DFT results

[r²SCAN] TaC (Fm-3m), Fe migration by the vacancy mechanism, on C's site, paired with a vacancy of C (remark: this method missed its lab check): diffusion activation energy at constant vacancy concentration = 2.29 eV
[HSE] BN (F-43m), S on N's site next to Si on B's site, in its lowest form at each charge (remark: the pair may not be bound; not checked against measurements): ΔE^f (q = +2, EF = Ev, hydrostatic, ΔV/V0 = -1.5%) = 635 meV, ΔE^f (q = +2, EF = Ev, hydrostatic, ΔV/V0 = +1.5%) = -619 meV, strain-induced change in formation energy of the defect in charge state +2 with the Fermi level at the valence band maximum, most favourable orientation, (001) biaxial strain of -2% = 1540 meV, strain-induced change in formation energy of the defect in charge state +2 with the Fermi level at the valence band maximum, most favourable orientation, (001) biaxial strain of +2% = -916 meV, formation enthalpy change of the defect in charge state +2 with uniaxial loading along [110] to -1% strain, preferred orientation, Fermi energy at the valence-band edge = 422 meV, formation enthalpy change of the defect in charge state +2 with uniaxial loading along [110] to +1% strain, preferred orientation, Fermi energy at the valence-band edge = -248 meV